{"compound": "Cs2ZnSnTe4", "space_group": "Cc", "method": "Boltzmann equation in r2SCAN+rVV10", "coherence fraction κ_C/(κ_P + κ_C) at 300 K from r2SCAN BTE calculations [%]": 51.61, "ratio of largest to smallest principal lattice thermal conductivity at 300 K from the phonon Boltzmann equation at the r²SCAN level": 1.51, "worst-direction phonon thermal conductivity k_ph at 300 K (Boltzmann transport, r2SCAN) [W m⁻¹ K⁻¹]": 0.19, "mean ratio of phonon line width to phonon frequency at 300 K (DFT-BTE, r2SCAN) [%]": 7.31, "average lattice thermal conductivity at 300 K (r2SCAN+rVV10) [W m⁻¹ K⁻¹]": 0.25}
{"compound": "CaBi2O4", "space_group": "C2/m", "method": "Boltzmann equation in r2SCAN+rVV10", "coherence fraction κ_C/(κ_P + κ_C) at 300 K from r2SCAN BTE calculations [%]": 6.92, "ratio of largest to smallest principal lattice thermal conductivity at 300 K from the phonon Boltzmann equation at the r²SCAN level": 2.33, "worst-direction phonon thermal conductivity k_ph at 300 K (Boltzmann transport, r2SCAN) [W m⁻¹ K⁻¹]": 2.72, "mean ratio of phonon line width to phonon frequency at 300 K (DFT-BTE, r2SCAN) [%]": 3.27, "average lattice thermal conductivity at 300 K (r2SCAN+rVV10) [W m⁻¹ K⁻¹]": 4.1}
{"compound": "AlAsO4", "space_group": "Cmcm", "method": "Boltzmann equation in r2SCAN", "coherence fraction κ_C/(κ_P + κ_C) at 300 K from r2SCAN BTE calculations [%]": 2.00, "ratio of largest to smallest principal lattice thermal conductivity at 300 K from the phonon Boltzmann equation at the r²SCAN level": 1.62, "worst-direction phonon thermal conductivity k_ph at 300 K (Boltzmann transport, r2SCAN) [W m⁻¹ K⁻¹]": 13.56, "mean ratio of phonon line width to phonon frequency at 300 K (DFT-BTE, r2SCAN) [%]": 1.20, "average lattice thermal conductivity at 300 K from the Boltzmann transport equation with r2SCAN [W m⁻¹ K⁻¹]": 18.21, "mean phonon thermal conductivity κ_ph at 300 K and 20 nm grain size calculated with the r2SCAN functional [W m⁻¹ K⁻¹]": 7.1}
{"compound": "ZnGa2GeN4", "space_group": "Pmc21", "method": "Boltzmann equation in r2SCAN", "coherence fraction κ_C/(κ_P + κ_C) at 300 K from r2SCAN BTE calculations [%]": 0.79, "ratio of largest to smallest principal lattice thermal conductivity at 300 K from the phonon Boltzmann equation at the r²SCAN level": 1.02, "worst-direction phonon thermal conductivity k_ph at 300 K (Boltzmann transport, r2SCAN) [W m⁻¹ K⁻¹]": 72.49, "mean ratio of phonon line width to phonon frequency at 300 K (DFT-BTE, r2SCAN) [%]": 0.42, "average lattice thermal conductivity at 300 K from the Boltzmann transport equation with r2SCAN [W m⁻¹ K⁻¹]": 73.41, "mean phonon thermal conductivity κ_ph at 300 K and 20 nm grain size calculated with the r2SCAN functional [W m⁻¹ K⁻¹]": 7.6}
{"compound": "ZnGeTeO6", "space_group": "P312", "method": "Boltzmann equation in r2SCAN", "coherence fraction κ_C/(κ_P + κ_C) at 300 K from r2SCAN BTE calculations [%]": 3.23, "ratio of largest to smallest principal lattice thermal conductivity at 300 K from the phonon Boltzmann equation at the r²SCAN level": 1.64, "lowest directional κ_L at 300 K (r2SCAN) [W m⁻¹ K⁻¹]": 5.40, "mean ratio of phonon line width to phonon frequency at 300 K (DFT-BTE, r2SCAN) [%]": 1.55, "average lattice thermal conductivity at 300 K from the Boltzmann transport equation with r2SCAN [W m⁻¹ K⁻¹]": 7.67}
{"compound": "Y4Al4O11", "space_group": "P1", "method": "Boltzmann equation in r2SCAN", "coherence fraction κ_C/(κ_P + κ_C) at 300 K from r2SCAN BTE calculations [%]": 7.34, "ratio of largest to smallest principal lattice thermal conductivity at 300 K from the phonon Boltzmann equation at the r²SCAN level": 1.41, "lowest directional κ_L at 300 K (r2SCAN) [W m⁻¹ K⁻¹]": 7.40, "mean ratio of phonon line width to phonon frequency at 300 K (DFT-BTE, r2SCAN) [%]": 1.70, "average lattice thermal conductivity at 300 K from the Boltzmann transport equation with r2SCAN [W m⁻¹ K⁻¹]": 9.09}
{"compound": "AcHO", "space_group": "Pnma", "method": "Boltzmann equation in r2SCAN", "coherence fraction κ_C/(κ_P + κ_C) at 300 K from r2SCAN BTE calculations [%]": 1.95, "ratio of largest to smallest principal lattice thermal conductivity at 300 K from the phonon Boltzmann equation at the r²SCAN level": 1.56, "worst-direction phonon thermal conductivity k_ph at 300 K (Boltzmann transport, r2SCAN) [W m⁻¹ K⁻¹]": 6.39, "mean ratio of phonon line width to phonon frequency at 300 K (DFT-BTE, r2SCAN) [%]": 1.72, "r2SCAN direction-averaged lattice thermal conductivity κ_L at 300 K [W m⁻¹ K⁻¹]": 8.5}
{"compound": "alpha-AlF3", "space_group": "R-3c", "method": "Boltzmann equation in r2SCAN", "coherence fraction κ_C/(κ_P + κ_C) at 300 K from r2SCAN BTE calculations [%]": 2.58, "ratio of largest to smallest principal lattice thermal conductivity at 300 K from the phonon Boltzmann equation at the r²SCAN level": 1.40, "worst-direction phonon thermal conductivity k_ph at 300 K (Boltzmann transport, r2SCAN) [W m⁻¹ K⁻¹]": 18.15, "mean ratio of phonon line width to phonon frequency at 300 K (DFT-BTE, r2SCAN) [%]": 1.04, "average lattice thermal conductivity at 300 K from the Boltzmann transport equation with r2SCAN [W m⁻¹ K⁻¹]": 20.55, "mean phonon thermal conductivity κ_ph at 300 K and 20 nm grain size calculated with the r2SCAN functional [W m⁻¹ K⁻¹]": 11.5, "measured": "AlF3 (phase not stated): thermal conductivity = 0.31 W/(m K) (cross-plane, 0.194-0.544 um film on sapphire)"}
{"compound": "Al4Si3O12", "space_group": "Pnma", "method": "Boltzmann equation in r2SCAN", "coherence fraction κ_C/(κ_P + κ_C) at 300 K from r2SCAN BTE calculations [%]": 16.59, "ratio of largest to smallest principal lattice thermal conductivity at 300 K from the phonon Boltzmann equation at the r²SCAN level": 1.66, "lowest directional κ_L at 300 K (r2SCAN) [W m⁻¹ K⁻¹]": 4.30, "mean ratio of phonon line width to phonon frequency at 300 K (DFT-BTE, r2SCAN) [%]": 1.43, "average lattice thermal conductivity at 300 K from the Boltzmann transport equation with r2SCAN [W m⁻¹ K⁻¹]": 5.53}
{"compound": "orthorhombic ZnSiN2", "space_group": "Pna21", "method": "Boltzmann equation in r2SCAN", "coherence fraction κ_C/(κ_P + κ_C) at 300 K from r2SCAN BTE calculations [%]": 0.41, "ratio of largest to smallest principal lattice thermal conductivity at 300 K from the phonon Boltzmann equation at the r²SCAN level": 1.19, "worst-direction phonon thermal conductivity k_ph at 300 K (Boltzmann transport, r2SCAN) [W m⁻¹ K⁻¹]": 50.73, "mean ratio of phonon line width to phonon frequency at 300 K (DFT-BTE, r2SCAN) [%]": 0.75, "r2SCAN direction-averaged lattice thermal conductivity κ_L at 300 K [W m⁻¹ K⁻¹]": 54.38}
{"compound": "orthorhombic BeSiN2", "space_group": "Pna21", "method": "Boltzmann equation in r2SCAN", "coherence fraction κ_C/(κ_P + κ_C) at 300 K from r2SCAN BTE calculations [%]": 0.16, "ratio of largest to smallest principal lattice thermal conductivity at 300 K from the phonon Boltzmann equation at the r²SCAN level": 1.04, "worst-direction phonon thermal conductivity k_ph at 300 K (Boltzmann transport, r2SCAN) [W m⁻¹ K⁻¹]": 140.83, "mean ratio of phonon line width to phonon frequency at 300 K (DFT-BTE, r2SCAN) [%]": 0.16, "r2SCAN direction-averaged lattice thermal conductivity κ_L at 300 K [W m⁻¹ K⁻¹]": 144.46}
{"compound": "ZnPtF6", "space_group": "R-3", "method": "Boltzmann equation in r2SCAN", "coherence fraction κ_C/(κ_P + κ_C) at 300 K from r2SCAN BTE calculations [%]": 4.44, "ratio of largest to smallest principal lattice thermal conductivity at 300 K from the phonon Boltzmann equation at the r²SCAN level": 1.43, "worst-direction phonon thermal conductivity k_ph at 300 K (Boltzmann transport, r2SCAN) [W m⁻¹ K⁻¹]": 5.99, "mean ratio of phonon line width to phonon frequency at 300 K (DFT-BTE, r2SCAN) [%]": 2.74, "r2SCAN direction-averaged lattice thermal conductivity κ_L at 300 K [W m⁻¹ K⁻¹]": 6.9}
{"compound": "CrN2", "space_group": "P63/mmc", "method": "Boltzmann equation in r2SCAN", "coherence fraction κ_C/(κ_P + κ_C) at 300 K from r2SCAN BTE calculations [%]": 0.05, "ratio of largest to smallest principal lattice thermal conductivity at 300 K from the phonon Boltzmann equation at the r²SCAN level": 1.23, "worst-direction phonon thermal conductivity k_ph at 300 K (Boltzmann transport, r2SCAN) [W m⁻¹ K⁻¹]": 165.84, "mean ratio of phonon line width to phonon frequency at 300 K (DFT-BTE, r2SCAN) [%]": 0.19, "r2SCAN direction-averaged lattice thermal conductivity κ_L at 300 K [W m⁻¹ K⁻¹]": 178.6}
{"compound": "ZrSnTe3", "space_group": "Pnma", "method": "Boltzmann equation in r2SCAN+rVV10", "coherence fraction κ_C/(κ_P + κ_C) at 300 K from r2SCAN BTE calculations [%]": 8.05, "ratio of largest to smallest principal lattice thermal conductivity at 300 K from the phonon Boltzmann equation at the r²SCAN level": 4.79, "worst-direction phonon thermal conductivity k_ph at 300 K (Boltzmann transport, r2SCAN) [W m⁻¹ K⁻¹]": 0.46, "mean ratio of phonon line width to phonon frequency at 300 K (DFT-BTE, r2SCAN) [%]": 2.60, "average lattice thermal conductivity at 300 K from the Boltzmann transport equation with r2SCAN [W m⁻¹ K⁻¹]": 1.05}
{"compound": "Al10Si2O19", "space_group": "Pm", "method": "Boltzmann equation in r2SCAN", "coherence fraction κ_C/(κ_P + κ_C) at 300 K from r2SCAN BTE calculations [%]": 3.73, "ratio of largest to smallest principal lattice thermal conductivity at 300 K from the phonon Boltzmann equation at the r²SCAN level": 5.14, "worst-direction phonon thermal conductivity k_ph at 300 K (Boltzmann transport, r2SCAN) [W m⁻¹ K⁻¹]": 6.90, "mean ratio of phonon line width to phonon frequency at 300 K (DFT-BTE, r2SCAN) [%]": 0.84, "average lattice thermal conductivity at 300 K from the Boltzmann transport equation with r2SCAN [W m⁻¹ K⁻¹]": 16.88}
{"compound": "HfSnO4", "space_group": "Pmmm", "method": "Boltzmann equation in r2SCAN", "coherence fraction κ_C/(κ_P + κ_C) at 300 K from r2SCAN BTE calculations [%]": 1.39, "ratio of largest to smallest principal lattice thermal conductivity at 300 K from the phonon Boltzmann equation at the r²SCAN level": 1.82, "worst-direction phonon thermal conductivity k_ph at 300 K (Boltzmann transport, r2SCAN) [W m⁻¹ K⁻¹]": 20.06, "mean ratio of phonon line width to phonon frequency at 300 K (DFT-BTE, r2SCAN) [%]": 1.09, "r2SCAN direction-averaged lattice thermal conductivity κ_L at 300 K [W m⁻¹ K⁻¹]": 26.4}
{"compound": "MgBe4Se5", "space_group": "Cmc21", "method": "Boltzmann equation in r2SCAN+rVV10", "coherence fraction κ_C/(κ_P + κ_C) at 300 K from r2SCAN BTE calculations [%]": 1.24, "ratio of largest to smallest principal lattice thermal conductivity at 300 K from the phonon Boltzmann equation at the r²SCAN level": 1.54, "lattice thermal conductivity along the least conductive direction at 300 K (dispersion-corrected r2SCAN) [W m⁻¹ K⁻¹]": 16.4, "mean ratio of phonon line width to phonon frequency at 300 K (DFT-BTE, r2SCAN) [%]": 0.43, "average lattice thermal conductivity at 300 K from the Boltzmann transport equation with r2SCAN [W m⁻¹ K⁻¹]": 21.32}
{"compound": "TiTaIrPtGe2", "space_group": "Pmc21", "method": "Boltzmann equation in r2SCAN", "coherence fraction κ_C/(κ_P + κ_C) at 300 K from r2SCAN BTE calculations [%]": 2.35, "mean ratio of phonon line width to phonon frequency at 300 K (DFT-BTE, r2SCAN) [%]": 1.12}
{"compound": "Au6Sn7Si3P12", "space_group": "C2", "method": "Boltzmann equation in r2SCAN+rVV10", "coherence fraction κ_C/(κ_P + κ_C) at 300 K from r2SCAN BTE calculations [%]": 50.68, "ratio of largest to smallest principal lattice thermal conductivity at 300 K from the phonon Boltzmann equation at the r²SCAN level": 1.12, "worst-direction phonon thermal conductivity k_ph at 300 K (Boltzmann transport, r2SCAN) [W m⁻¹ K⁻¹]": 0.34, "mean ratio of phonon line width to phonon frequency at 300 K (DFT-BTE, r2SCAN) [%]": 6.10, "average lattice thermal conductivity at 300 K from the Boltzmann transport equation with r2SCAN [W m⁻¹ K⁻¹]": 0.36}
{"compound": "InAsS4", "space_group": "I-4", "method": "Boltzmann equation in r2SCAN+rVV10", "coherence fraction κ_C/(κ_P + κ_C) at 300 K from r2SCAN BTE calculations [%]": 2.00, "ratio of largest to smallest principal lattice thermal conductivity at 300 K from the phonon Boltzmann equation at the r²SCAN level": 1.54, "worst-direction phonon thermal conductivity k_ph at 300 K (Boltzmann transport, r2SCAN) [W m⁻¹ K⁻¹]": 2.19, "mean ratio of phonon line width to phonon frequency at 300 K (DFT-BTE, r2SCAN) [%]": 1.20, "average lattice thermal conductivity at 300 K (r2SCAN+rVV10) [W m⁻¹ K⁻¹]": 2.6}
{"compound": "SnGeSeS", "space_group": "R3m", "method": "Boltzmann equation in r2SCAN+rVV10", "coherence fraction κ_C/(κ_P + κ_C) at 300 K from r2SCAN BTE calculations [%]": 1.26, "ratio of largest to smallest principal lattice thermal conductivity at 300 K from the phonon Boltzmann equation at the r²SCAN level": 7.08, "worst-direction phonon thermal conductivity k_ph at 300 K (Boltzmann transport, r2SCAN) [W m⁻¹ K⁻¹]": 0.95, "mean ratio of phonon line width to phonon frequency at 300 K (DFT-BTE, r2SCAN) [%]": 1.66, "average lattice thermal conductivity at 300 K from the Boltzmann transport equation with r2SCAN [W m⁻¹ K⁻¹]": 4.82}
{"compound": "MgCd4Se5", "space_group": "I-4", "method": "Boltzmann equation in r2SCAN+rVV10", "coherence fraction κ_C/(κ_P + κ_C) at 300 K from r2SCAN BTE calculations [%]": 2.55, "ratio of largest to smallest principal lattice thermal conductivity at 300 K from the phonon Boltzmann equation at the r²SCAN level": 1.19, "worst-direction phonon thermal conductivity k_ph at 300 K (Boltzmann transport, r2SCAN) [W m⁻¹ K⁻¹]": 3.78, "mean ratio of phonon line width to phonon frequency at 300 K (DFT-BTE, r2SCAN) [%]": 2.10, "average lattice thermal conductivity at 300 K from the Boltzmann transport equation with r2SCAN [W m⁻¹ K⁻¹]": 4.26}
{"compound": "BaGeSi", "space_group": "P21/m", "method": "Boltzmann equation in r2SCAN", "coherence fraction κ_C/(κ_P + κ_C) at 300 K from r2SCAN BTE calculations [%]": 9.41, "ratio of largest to smallest principal lattice thermal conductivity at 300 K from the phonon Boltzmann equation at the r²SCAN level": 1.25, "worst-direction phonon thermal conductivity k_ph at 300 K (Boltzmann transport, r2SCAN) [W m⁻¹ K⁻¹]": 1.02, "mean ratio of phonon line width to phonon frequency at 300 K (DFT-BTE, r2SCAN) [%]": 2.25, "r2SCAN direction-averaged lattice thermal conductivity κ_L at 300 K [W m⁻¹ K⁻¹]": 1.13}
{"compound": "CuAl2AsSe2", "space_group": "I-4m2", "method": "Boltzmann equation in r2SCAN", "coherence fraction κ_C/(κ_P + κ_C) at 300 K from r2SCAN BTE calculations [%]": 1.05, "ratio of largest to smallest principal lattice thermal conductivity at 300 K from the phonon Boltzmann equation at the r²SCAN level": 2.10, "worst-direction phonon thermal conductivity k_ph at 300 K (Boltzmann transport, r2SCAN) [W m⁻¹ K⁻¹]": 4.79, "mean ratio of phonon line width to phonon frequency at 300 K (DFT-BTE, r2SCAN) [%]": 1.40, "r2SCAN direction-averaged lattice thermal conductivity κ_L at 300 K [W m⁻¹ K⁻¹]": 8.3}
{"compound": "CrVO2(OH)2", "space_group": "P21/c", "method": "Boltzmann equation in r2SCAN+rVV10", "coherence fraction κ_C/(κ_P + κ_C) at 300 K from r2SCAN BTE calculations [%]": 1.19, "mean phonon Γ/ω (r2SCAN+vdW, 300 K) [%]": 0.7}
{"compound": "Mg3WN4", "space_group": "Pmn21", "method": "Boltzmann equation in r2SCAN", "coherence fraction κ_C/(κ_P + κ_C) at 300 K from r2SCAN BTE calculations [%]": 0.63, "ratio of largest to smallest principal lattice thermal conductivity at 300 K from the phonon Boltzmann equation at the r²SCAN level": 1.32, "worst-direction phonon thermal conductivity k_ph at 300 K (Boltzmann transport, r2SCAN) [W m⁻¹ K⁻¹]": 31.68, "mean ratio of phonon line width to phonon frequency at 300 K (DFT-BTE, r2SCAN) [%]": 0.66, "r2SCAN direction-averaged lattice thermal conductivity κ_L at 300 K [W m⁻¹ K⁻¹]": 37.4}
{"compound": "Sr2Fe3O3Se2", "space_group": "Pbam", "method": "Boltzmann equation in r2SCAN", "coherence fraction κ_C/(κ_P + κ_C) at 300 K from r2SCAN BTE calculations [%]": 14.81, "mean relative phonon linewidth at 300 K (r2SCAN) [%]": 3.0}
{"compound": "Mg3CdSb8", "space_group": "P1", "method": "Boltzmann equation in r2SCAN+rVV10", "coherence fraction κ_C/(κ_P + κ_C) at 300 K from r2SCAN BTE calculations [%]": 1.21, "ratio of largest to smallest principal lattice thermal conductivity at 300 K from the phonon Boltzmann equation at the r²SCAN level": 1.32, "worst-direction phonon thermal conductivity k_ph at 300 K (Boltzmann transport, r2SCAN) [W m⁻¹ K⁻¹]": 2.59, "mean ratio of phonon line width to phonon frequency at 300 K (DFT-BTE, r2SCAN) [%]": 1.18, "average lattice thermal conductivity at 300 K from the Boltzmann transport equation with r2SCAN [W m⁻¹ K⁻¹]": 2.98}
{"compound": "Cu3Mg2SbO6", "space_group": "R-3c", "method": "Boltzmann equation in r2SCAN", "coherence fraction κ_C/(κ_P + κ_C) at 300 K from r2SCAN BTE calculations [%]": 2.78, "ratio of largest to smallest principal lattice thermal conductivity at 300 K from the phonon Boltzmann equation at the r²SCAN level": 1.23, "worst-direction phonon thermal conductivity k_ph at 300 K (Boltzmann transport, r2SCAN) [W m⁻¹ K⁻¹]": 14.37, "mean ratio of phonon line width to phonon frequency at 300 K (DFT-BTE, r2SCAN) [%]": 1.14, "r2SCAN direction-averaged lattice thermal conductivity κ_L at 300 K [W m⁻¹ K⁻¹]": 15.5}
{"compound": "Al2S3", "space_group": "Pnma", "method": "Boltzmann equation in r2SCAN", "coherence fraction κ_C/(κ_P + κ_C) at 300 K from r2SCAN BTE calculations [%]": 3.38, "ratio of largest to smallest principal lattice thermal conductivity at 300 K from the phonon Boltzmann equation at the r²SCAN level": 2.84, "worst-direction phonon thermal conductivity k_ph at 300 K (Boltzmann transport, r2SCAN) [W m⁻¹ K⁻¹]": 5.33, "mean ratio of phonon line width to phonon frequency at 300 K (DFT-BTE, r2SCAN) [%]": 1.44, "r2SCAN direction-averaged lattice thermal conductivity κ_L at 300 K [W m⁻¹ K⁻¹]": 8.7}
{"compound": "RuSi2", "space_group": "Cmce", "method": "Boltzmann equation in r2SCAN", "coherence fraction κ_C/(κ_P + κ_C) at 300 K from r2SCAN BTE calculations [%]": 2.39, "ratio of largest to smallest principal lattice thermal conductivity at 300 K from the phonon Boltzmann equation at the r²SCAN level": 1.14, "worst-direction phonon thermal conductivity k_ph at 300 K (Boltzmann transport, r2SCAN) [W m⁻¹ K⁻¹]": 18.79, "mean ratio of phonon line width to phonon frequency at 300 K (DFT-BTE, r2SCAN) [%]": 0.38, "average lattice thermal conductivity at 300 K from the Boltzmann transport equation with r2SCAN [W m⁻¹ K⁻¹]": 19.93, "mean phonon thermal conductivity κ_ph at 300 K and 50 nm grain size calculated with the r2SCAN functional [W m⁻¹ K⁻¹]": 8.9}
{"compound": "Na7BiMg2HgTeO12", "space_group": "C2", "method": "Boltzmann equation in r2SCAN", "coherence fraction κ_C/(κ_P + κ_C) at 300 K from r2SCAN BTE calculations [%]": 24.44, "ratio of largest to smallest principal lattice thermal conductivity at 300 K from the phonon Boltzmann equation at the r²SCAN level": 1.33, "worst-direction phonon thermal conductivity k_ph at 300 K (Boltzmann transport, r2SCAN) [W m⁻¹ K⁻¹]": 1.54, "mean relative phonon linewidth at 300 K (r2SCAN) [%]": 3.3, "r2SCAN direction-averaged lattice thermal conductivity κ_L at 300 K [W m⁻¹ K⁻¹]": 1.79}